Simulation summary

| crystal | case | method | remark | result |
|---|---|---|---|---|
| Hf$_{0.5}$Zr$_{0.5}$O$_{2}$ (polar orthorhombic Pca2₁) doped with Y on 6.25% of the cation sublattice and charge-balanced by vacancies on 1.56% of O sites | (111) film, +3% biaxial strain, one Hf$_{15}$Zr$_{15}$Y$_{2}$O$_{63}$ SQS | r²SCAN | not checked against measurements; the polar phase is strongly distorted | mean static permittivity (at fixed strain) 32.0; static permittivity normal to the film (at fixed strain) 30.7; mean optical permittivity 4.76; static permittivity along the long axis a (at fixed strain) 21.7; static permittivity along b (at fixed strain) 32.8; static permittivity along the polar axis c (at fixed strain) 41.4 |
| tetragonal (P42/nmc) ZrO2 with Ba on 3.12% of the cation sites and compensating vacancies on 1.56% of the O sites | clamped to the polar phase's (111) plane at -1% biaxial strain, in its own lowest orientation, one quasi-random Zr31BaO63 cell | r2SCAN+rVV10 | this method missed its lab check; linear only in small fields | mean static permittivity (at fixed strain) 52.4; static permittivity normal to the film (at fixed strain, with its fourfold axis at about 55° to the film's normal) 66.5; lowest principal static permittivity (at fixed strain) 20.9; middle principal static permittivity (at fixed strain) 50.4; highest principal static permittivity (at fixed strain) 85.9 |
| P42/nmc polymorph of ZrO$_{2}$ with an overall cation-site Y occupancy of 6.25%, a compensating O-site vacancy fraction of 1.56% and the dopants ordered to fill contiguous cation planes one at a time, perpendicular to the polar polymorph's c axis | relaxed lattice, Zr$_{30}$Y$_{2}$O$_{63}$ simulation cell | r2SCAN+rVV10 | this method missed its lab check | mean static permittivity (at fixed strain) 40.5; lowest principal static permittivity (at fixed strain) 20.7; middle principal static permittivity (at fixed strain) 49.5; highest principal static permittivity (at fixed strain) 51.3 |
| anatase cell of 8 TiO$_{2}$ units in which vanadium replaces 1 of the titanium atoms and nitrogen replaces 1 of the oxygen atoms | minimum-energy arrangement among those tried, cell and ions relaxed to zero stress, Cm, a ≤ b along the undistorted anatase axes, single-domain state, fixed cell, 0 K | r2SCAN+rVV10 with PBEsol's Born charges and ε∞ | this method missed its lab check | mean static permittivity 45.0; static permittivity along a 52.3; static permittivity along b 53.8; static permittivity along c 28.9 |
| 6.25 cat.% La-doped tetragonal Hf$_{0.5}$Zr$_{0.5}$O$_{2}$ (P42/nmc) with 1.56% compensating plus 3.12% uncompensated vacancies on the O sites | zero stress, one Hf$_{15}$Zr$_{15}$La$_{2}$O$_{61}$ special quasirandom structure (SQS) | GGA-PBEsol | the same calculation in r2SCAN+rVV10 missed its lab check; the tetragonal cell is distorted, and is tetragonal only on average | mean static permittivity (at fixed strain) 35.3; lowest principal static permittivity (at fixed strain) 24.7; middle principal static permittivity (at fixed strain) 36.8; highest principal static permittivity (at fixed strain) 44.5 |
| tetragonal (P42/nmc) Hf$_{0.5}$Zr$_{0.5}$O$_{2}$ co-doped with 3.12 at.% Mg and 3.12 at.% W (cation basis) | zero stress, one Hf$_{15}$Zr$_{15}$MgWO$_{64}$ special quasirandom structure (SQS) | r2SCAN+rVV10 | this method missed its lab check; the cell is held, and may deform if free; linear only in small fields; functionals disagree widely | mean static permittivity (at fixed strain) 90.2; lowest principal static permittivity (at fixed strain) 18.9; middle principal static permittivity (at fixed strain) 86.9; highest principal static permittivity (at fixed strain) 164.7 |
| r-TiO$_{2}$ (rutile phase) | (110) film clamped to the lattice of WO2, space group Imma, the ideal rutile cell's axes a ≤ b, single domain at 0 K and fixed strain | r2SCAN+rVV10 with PBEsol's Born charges and ε∞ | this method missed its lab check; undoped rutile TiO2 comes out much too soft | mean static permittivity 58.4; static permittivity normal to the film 64.0; static permittivity along a 47.8; static permittivity along b 47.8; static permittivity along c 79.6 |
| polar orthorhombic (Pca21) HfO$_{2}$ with Si on 3.12% of the cation sites and Sn on 3.12% of the cation sites | zero stress, one Hf$_{30}$SiSnO$_{64}$ special quasirandom structure (SQS) | HSE | - | mean static permittivity (at fixed strain) 22.0; static permittivity along the long axis a (at fixed strain) 18.3; static permittivity along b (at fixed strain) 24.1; static permittivity along the polar axis c (at fixed strain) 23.8 |
| polar orthorhombic (Pca21) ZrO2 with Yb on 18.8% of the cation sites and compensating vacancies on 4.69% of the O sites | stress-free, one quasi-random Zr26Yb6O61 cell | r2SCAN+rVV10 | the polar phase is strongly distorted | mean static permittivity (at fixed strain) 28.2; static permittivity along the long axis a (at fixed strain) 23.9; static permittivity along b (at fixed strain) 25.8; static permittivity along the polar axis c (at fixed strain) 34.9 |
| tetragonal (P42/nmc) ZrO$_{2}$ co-doped with 12.5 at.% Y and 12.5 at.% Nb (cation basis) | zero stress, one Zr$_{24}$Y$_{4}$Nb$_{4}$O$_{64}$ special quasirandom structure (SQS) | r²SCAN | the same calculation in r2SCAN+rVV10 missed its lab check | mean static permittivity (at fixed strain) 37.4; lowest principal static permittivity (at fixed strain) 22.4; middle principal static permittivity (at fixed strain) 44.1; highest principal static permittivity (at fixed strain) 45.8 |
| Yb-doped m-ZrO$_{2}$ (P21/c), 6.25 cat% Yb, with 1.56% compensating O vacancies | zero stress, one Zr$_{30}$Yb$_{2}$O$_{63}$ special quasirandom structure (SQS) | GGA-PBEsol | - | mean static permittivity (at fixed strain) 20.2; lowest principal static permittivity (at fixed strain) 16.8; middle principal static permittivity (at fixed strain) 21.1; highest principal static permittivity (at fixed strain) 22.8 |
| Er-doped tetragonal (P42/nmc) ZrO$_{2}$ with Er on 6.25% of cation sites and compensating vacancies on 1.56% of O sites | zero stress, one Zr$_{30}$Er$_{2}$O$_{63}$ special quasirandom structure (SQS) | GGA-PBEsol | the same calculation in r2SCAN+rVV10 missed its lab check | mean static permittivity (at fixed strain) 43.4; lowest principal static permittivity (at fixed strain) 22.4; middle principal static permittivity (at fixed strain) 53.1; highest principal static permittivity (at fixed strain) 54.8 |
| tetragonal Hf$_{0.5}$Zr$_{0.5}$O$_{2}$ in P42/nmc with Y at 12.5% and Ti at 6.25% of the cation sites and O vacancies at 3.12% of the O sites for charge neutrality | zero stress, one Hf$_{13}$Zr$_{13}$Y$_{4}$Ti$_{2}$O$_{62}$ special quasirandom structure (SQS) | LDA | the same calculation in r2SCAN+rVV10 missed its lab check | mean static permittivity (at fixed strain) 41.3; lowest principal static permittivity (at fixed strain) 23.5; middle principal static permittivity (at fixed strain) 35.0; highest principal static permittivity (at fixed strain) 65.3 |
| Sc-doped m-HfO$_{2}$ (P21/c), 6.25 cat% Sc, with 1.56% compensating O vacancies | epitaxially strained to the (001) plane of the polar phase at -2% biaxial strain, in its own lowest-energy orientation, single Hf$_{30}$Sc$_{2}$O$_{63}$ SQS | r²SCAN | not checked against measurements | mean static permittivity (at fixed strain) 16.6; static permittivity normal to the film (at fixed strain, with its long axis along the film's normal and its twofold axis in the film's plane) 14.7; mean optical permittivity 4.55; lowest principal static permittivity (at fixed strain) 14.2; middle principal static permittivity (at fixed strain) 17.5; highest principal static permittivity (at fixed strain) 18.2 |
| La-doped tetragonal (P42/nmc) Hf$_{0.5}$Zr$_{0.5}$O$_{2}$ with La on 6.25% of cation sites and compensating vacancies on 1.56% of O sites | epitaxially strained to the (111) plane of the polar phase at -3% biaxial strain, in its own lowest-energy orientation, single Hf$_{15}$Zr$_{15}$La$_{2}$O$_{63}$ SQS | r²SCAN | the same calculation in r2SCAN+rVV10 missed its lab check; the tetragonal cell is distorted, and is tetragonal only on average; functionals disagree widely | mean static permittivity (at fixed strain) 33.2; static permittivity normal to the film (at fixed strain, with its fourfold axis at about 55° to the film's normal) 36.7; lowest principal static permittivity (at fixed strain) 16.7; middle principal static permittivity (at fixed strain) 32.6; highest principal static permittivity (at fixed strain) 50.3 |
| Ca-doped m-HfO$_{2}$ (P21/c), 3.12 cat% Ca, with 1.56% compensating O vacancies | epitaxially strained to the (111) plane of the polar phase at +3% biaxial strain, in its own lowest-energy orientation, single Hf$_{31}$CaO$_{63}$ SQS | r2SCAN+rVV10 | not checked against measurements | mean static permittivity (at fixed strain) 18.3; static permittivity normal to the film (at fixed strain, with its long axis at about 55° to the film's normal, its twofold axis at about 55° to the film's normal and the normal within its obtuse angle) 18.8; mean optical permittivity 4.63; lowest principal static permittivity (at fixed strain) 15.1; middle principal static permittivity (at fixed strain) 19.2; highest principal static permittivity (at fixed strain) 20.5 |
| o-Hf$_{0.5}$Zr$_{0.5}$O$_{2}$ (Pca2₁, polar) | (011) film, -2% biaxial strain, one Hf$_{16}$Zr$_{16}$O$_{64}$ SQS | r2SCAN+rVV10 | not checked against measurements | mean static permittivity (at fixed strain) 21.9; static permittivity normal to the film (at fixed strain) 23.7; mean optical permittivity 4.91; static permittivity along the long axis a (at fixed strain) 18.8; static permittivity along b (at fixed strain) 23.9; static permittivity along the polar axis c (at fixed strain) 23.0 |
| tetragonal (P42/nmc) HfO2 with Mg on 3.12% of the cation sites and compensating vacancies on 1.56% of the O sites | clamped to the polar phase's (111) plane at -3% biaxial strain, in its own lowest orientation, one quasi-random Hf31MgO63 cell | r²SCAN | the same calculation in r2SCAN+rVV10 missed its lab check; the tetragonal cell is distorted, and is tetragonal only on average | mean static permittivity (at fixed strain) 18.9; static permittivity normal to the film (at fixed strain, with its fourfold axis at about 55° to the film's normal) 15.0; lowest principal static permittivity (at fixed strain) 14.8; middle principal static permittivity (at fixed strain) 17.9; highest principal static permittivity (at fixed strain) 24.0 |
| Sn-substituted rutile TiO$_{2}$ (1 Sn_Ti per 8-f.u. cell) | (110) film at +2% biaxial strain, space group Cm, the ideal rutile cell's axes a ≤ b, single domain at 0 K and fixed strain | GGA-PBEsol | the same calculation in r2SCAN+rVV10 missed its lab check; the cell is polar, so this may be a frozen ferroelectric's response; undoped rutile TiO2 comes out much too soft | mean static permittivity 129; static permittivity normal to the film 99.0; static permittivity along a 97.2; static permittivity along b 97.2; static permittivity along c 193 |
| tetragonal (P42/nmc) HfO2 with Ca on 6.25% of the cation sites and compensating vacancies on 3.12% of the O sites | clamped to the polar phase's (111) plane at +2% biaxial strain, in its own lowest orientation, one quasi-random Hf30Ca2O62 cell | r²SCAN | the same calculation in r2SCAN+rVV10 missed its lab check; the tetragonal cell is distorted, and is tetragonal only on average; functionals disagree widely | mean static permittivity (at fixed strain) 57.8; static permittivity normal to the film (at fixed strain, with its fourfold axis at about 55° to the film's normal) 23.2; lowest principal static permittivity (at fixed strain) 21.2; middle principal static permittivity (at fixed strain) 25.4; highest principal static permittivity (at fixed strain) 126.8 |
| polar orthorhombic (Pca21) ZrO2 with Lu on 3.12% of the cation sites and Ta on 3.12% of the cation sites | stress-free, one quasi-random Zr30LuTaO64 cell | r2SCAN+rVV10 | - | mean static permittivity (at fixed strain) 25.0; static permittivity along the long axis a (at fixed strain) 21.5; static permittivity along b (at fixed strain) 27.0; static permittivity along the polar axis c (at fixed strain) 26.6 |
| Ti-alloyed polar Pca2₁ Hf$_{0.5}$Zr$_{0.5}$O$_{2}$ with Ti on 6.25% of cation sites | (111) film, +1% biaxial strain, one Hf$_{15}$Zr$_{15}$Ti$_{2}$O$_{64}$ SQS | GGA-PBEsol | not checked against measurements | mean static permittivity (at fixed strain) 28.2; static permittivity normal to the film (at fixed strain) 26.7; mean optical permittivity 5.45; static permittivity along the long axis a (at fixed strain) 23.9; static permittivity along b (at fixed strain) 31.1; static permittivity along the polar axis c (at fixed strain) 29.6 |
| Bi-doped tetragonal (P42/nmc) HfO$_{2}$ with Bi on 12.5% of cation sites and compensating vacancies on 3.12% of O sites | zero stress, one Hf$_{28}$Bi$_{4}$O$_{62}$ special quasirandom structure (SQS) | r²SCAN | the same calculation in r2SCAN+rVV10 missed its lab check; the tetragonal cell is distorted, and is tetragonal only on average | mean static permittivity (at fixed strain) 33.5; lowest principal static permittivity (at fixed strain) 23.7; middle principal static permittivity (at fixed strain) 32.7; highest principal static permittivity (at fixed strain) 44.0 |
| ZrO$_{2}$ (polar orthorhombic Pca2₁) doped with Al on 6.25% of the cation sublattice and charge-balanced by vacancies on 1.56% of O sites | (111) film, -1% biaxial strain, one Zr$_{30}$Al$_{2}$O$_{63}$ SQS | r2SCAN+rVV10 | not checked against measurements; the polar phase is strongly distorted | mean static permittivity (at fixed strain) 32.7; static permittivity normal to the film (at fixed strain) 32.9; mean optical permittivity 4.93; static permittivity along the long axis a (at fixed strain) 20.6; static permittivity along b (at fixed strain) 28.3; static permittivity along the polar axis c (at fixed strain) 49.3 |